Computed values

## amorphous In-Zn oxide (In:Zn = 1:2), O atom (bonded to 1 In and 3 Zn; 3.00 Å from the defect) at an O vacancy holding two H (charge +2; as one H on metal and a hydroxyl; the missing O was bonded to 1 In and 3 Zn; nearest metals Zn at 1.9 Å, Zn at 2.0 Å, In at 2.2 Å, Zn at 2.2 Å and Zn at 2.8 Å)
DFT-r2SCAN results
remark: such values missed their lab check; a learned potential made the glass
¹⁷O quadrupole coupling constant (C_Q): -3.79 MHz
asymmetry ηQ of the quadrupole coupling tensor: 0.40

## RhCl3 adsorbed on Rh(111) already carrying 9.9 Si adatoms per square nanometre, slab cell with a surface area of 1.01 nm²
rev-vdW-DF2 results
remark: a bond is so stretched that an adsorbate may be little more than its pieces; it may split as it lands
net adsorbate charge (Bader partitioning of the electron density): -2.66 e
ΔΦ (after minus before adsorption): -0.10 eV
highest harmonic vibrational frequency of the adsorbate: 297 cm⁻¹

## amorphous GaZnO_x (Ga/Zn = 1/5), Zn atom (bonded to 4 O at 1.93 to 2.08 Å), pristine structure from quench run 7
LAK on r²SCAN geometries results
remark: such values missed their lab check; a learned potential made the glass
⁶⁷Zn quadrupole coupling C_Q (eQV_zz/h): 29.1 MHz

## 4H-silicon carbide [P6_3mc, No. 186], silicon-site titanium adjacent to silicon-site magnesium (TiSi–MgSi), 4H host, C1-symmetric defect of net charge 0
DFT-r2SCAN results
remark: the ground state's spin is unsure
average distance between the defect Mg atom and 4 neighboring C atoms: 2.101 Å
total spin magnetic moment: 2 μ_B

## zirconium silicate [I4_1/amd, No. 141], oxygen-site nitrogen adjacent to oxygen-site nitrogen (NO–NO), charge +1, spin 1/2, about C1 symmetry, nucleus: N with 1 N at 1.36 Å, 1 Si at 1.78 Å and 1 Zr at 2.16 Å, part of the defect and with the most spin
DD-PBE0 on HSE06 geometries results
remark: a lower, rearranged state exists
a_iso(¹⁴N): 28.2 MHz
dipolar hyperfine coupling T of ¹⁴N (A∥ = A_iso + 2T): 30.7 MHz
CQ(¹⁴N): -4.05 MHz
∫(ρ↑ − ρ↓) dV over the atom's Voronoi cell: 0.598 electrons

## beta-Si3N4 (0001) (clean surface), surface Si atom (bonded to 3 N, and to Xe of the adsorbate; 0.4 Å below the adsorbate-free surface's top heavy atom) beside reacted XeF2 (split into Xe (on Si) and 2 × F (on Si)), adsorption density 0.67 nm⁻²
r²SCAN on r²SCAN+rVV10 geometries results
remark: the surface is metastable, as it has a lower form; other products may be lower
Bader effective charge of silicon in the ground state: 2.89 e

## an extra F atom in amorphous W2C, mean over cells
DFT-r2SCAN results
remark: not checked against measurements; the glass itself settled at a site, which makes this unsure; a most stable site has a host atom moved to another place, and a lower one may have been missed; the search's rougher settings may have chosen the wrong site or path; the chain of hops may not join up in DFT; an unconverged hop may be higher; a learned potential made the glass
zero-point vibrational energy correction to the activation energy of diffusion: 0.00 eV

## zinc-blende indium phosphide [F-43m, No. 216], phosphorus-on-indium antisite defect adjacent to a phosphorus-on-indium antisite defect (PIn–PIn), charge 0, C1 symmetry, local vibrational mode: the highest of 15 found about its light atoms
PBEsol at r²SCAN's lattice results
remark: further local modes may be missing
harmonic frequency calculated in the 64-atom host supercell with one k-point: 416 cm⁻¹

## atomic H coadsorbed with a pre-existing CH3 adlayer (7.8 nm⁻²) on Si-terminated NbSi2(10-12), slab cell with a surface area of 1.53 nm²
rev-vdW-DF2 results
remark: the surface itself rearranges; may include a further rebuilding of the surface
net adsorbate charge (Bader partitioning of the electron density): -0.65 e
ΔΦ (after minus before adsorption): -0.20 eV
highest harmonic vibrational frequency of the adsorbate: 1503 cm⁻¹

## amorphous In-Ga-Zn-O (In:Ga:Zn = 3:1:1), In atom (bonded to 5 O; 2.58 Å from the defect) at an O vacancy holding one H (charge -1; as H on metal; the missing O was bonded to 3 In and 1 Ga; nearest metals Ga at 1.6 Å, In at 1.8 Å, In at 2.3 Å, In at 2.7 Å and In at 3.4 Å)
DFT-r2SCAN results
remark: such values missed their lab check, which had only other elements; a learned potential made the glass; metals trap two of the electrons, and in HSE06 such forms are almost never as stable as charge +1
nuclear quadrupole interaction constant C_Q(¹¹⁵In): -109 MHz
asymmetry ηQ of the quadrupole coupling tensor: 0.08

## amorphous In-Ga-Zn oxide (In:Ga:Zn = 2:1:2), O atom (bonded to 2 In, 1 Ga and 1 Zn at 1.82 to 2.40 Å), defect-free, quenched sample 7
r²SCAN with semicore states results
remark: such values missed their lab check; a learned potential made the glass
¹⁷O quadrupole coupling constant (C_Q): -3.17 MHz

## freestanding ZrO2 membrane with (-111) faces and 6 cation layers, derived from the monoclinic P21/c polymorph, bare slab, 2 La_Zr + 1 V_O per 44 Å² cell, La in the 2nd cation layer
r²SCAN+rVV10 results
remark: not checked against measurements; includes a move of the O vacancy to the surface; the k-mesh can miss a band edge
E_vac − E_VBM at the surface closest to the dopants: 6.82 eV
electron affinity (EA) at the face farther from the dopants: 2.86 eV
theoretical Eg (counting any surface states): 4.0 eV

## Ge atom dissolved interstitially in amorphous ZrO2, mean over the most stable site of each cell
DD-PBE0 on r²SCAN geometries results
remark: not checked against measurements; a learned potential made the glass; charge or spin leaves the guest in some cells
(2+/0) CTL above the VBM: 4.16 eV

## amorphous InZnO_x (In/Zn = 1/3), Zn atom (bonded to 4 O; 2.80 Å from the defect) at an O vacancy holding one H (charge -1; as H on metal; the missing O was bonded to 2 In and 2 Zn; nearest metals Zn at 2.1 Å, In at 2.2 Å, In at 2.3 Å, Zn at 2.8 Å and Zn at 3.0 Å)
LAK on r²SCAN geometries results
remark: such values missed their lab check; a learned potential made the glass; it may ionize in a larger cell; metals trap two of the electrons, and in HSE06 such forms are almost never as stable as charge +1
⁶⁷Zn quadrupole coupling C_Q (eQV_zz/h): -24.5 MHz

## Sb_5 cluster on the clean MgO(100) surface, lowest-energy isomer identified, without surface reaction
DFT-PBEsol results
remark: the same calculation in r2SCAN+rVV10 missed its lab check
energy per atom to break the cluster up completely into isolated adatoms on the surface: 1.79 eV
E_detach (one atom to an isolated adatom): 1.12 eV
cohesive energy per atom of the adsorbed cluster, including its bonding to the surface, vs. free atoms (positive = bound): 2.56 eV
energy to split into supported clusters of 3 and 2 atoms: 1.65 eV

## phosphosilicate glass with one P to eight Si (modelled as Si32P4O74), reaction P-O + CH3OH → P-OCH3 + H-O of one molecule with one P-O bond, at one 1.58 Å bond picked for a low transition state, with the attacked P bonded to 4 O, and the leaving O to 1 P and 1 Si at an angle of 137° to the bond
PBE0-D3(BJ) on r²SCAN+rVV10 geometries results
remark: the glass is a bond-switching model; the highest of 2 saddles; the H passes by way of another atom; a higher saddle may lie on the way
theoretical Γ-point band gap of the cell at the transition state: 7.26 eV